RPBE run on PtNiSi₂(100) surface (Pmn2₁, orthorhombic), film thickness 5.3 Å finished: theoretical electronic band gap = 0.00 eV
WC run on Ga₄P₃As (P3m1, trigonal), Ge_{As} center, 1 in every 4 substituted (remark: doubtful: the moment doesn't fit the electron count, so bands are partly filled on this k-mesh) finished: M_tot per cell = 0.553 Bohr magnetons, largest atomic spin magnetic moment = 0.054 Bohr magnetons
LDA run on FeCoPtNi (Pmmm), under -1% of biaxial strain in the (001) plane ({001} on the underlying tetragonal axes) finished: DOS near E_F (about ±0.4 eV) = 0.921 states/eV per atom, spin polarization P close to the Fermi level = -40.22 %, largest atomic spin magnetic moment = 2.890 Bohr magnetons
r²SCAN run on WMoTe₄ (P3̄m1, trigonal), Bi_{Mo} center, doped with 25% bismuth (remark: doubtful) finished: M_tot per cell = 0.126 Bohr magnetons, largest atomic spin magnetic moment = 0.038 Bohr magnetons
GGA-PBEsol run on Al₅P₃As₂ (Imm2, orthorhombic) (remark: without LO-TO splitting) finished: top zone-centre optical mode = 435 cm^-1
MS2 run on antifluorite dilithium selenide(110) surface (Fm3̄m, cubic), film thickness 12.8 Å (remark: doubtful: it includes the strain energy of another functional's geometry) finished: specific surface energy = 0.49 J m⁻²
GGA-PBEsol run on NiB (Cmcm), neutral B vacancy, 24-atom cell finished: DOS near E_F (about ±0.4 eV) = 0.350 states/eV per atom
r²SCAN+rVV10 run on CsCl-type ScAg(110) surface, film thickness 9.7 Å finished: DOS near E_F (about ±0.2 eV) = 0.971 states/eV per atom
HSE06@PBE run on silicon dioxide (P1, triclinic), Ge_{Si} center (site 1 of 4), 1 in every 8 substituted finished: theoretical max. energy gap near E_F = 7.151 eV, theoretical ε(lowest unoccupied) − ε(highest occupied) = 7.151 eV [observed: undoped SiO2 (phase not stated): band gap = 9.0 eV (300 K)]
GGA-PBEsol run on Al₃PSb₂(100) surface (Imm2, orthorhombic), film thickness 4.2 Å finished: ionisation energy = 5.40 eV
HSE06@PBE run on Si₃GeSn₂(100) surface (Imm2, orthorhombic), H-capped slab of thickness 4.1 Å finished: ionisation energy = 5.23 eV
HSE06@PBE run on Ge₃Si(112̄0) surface (R3m, rhombohedral), H-capped slab of thickness 7.9 Å finished: theoretical E_g^dir = 1.791 eV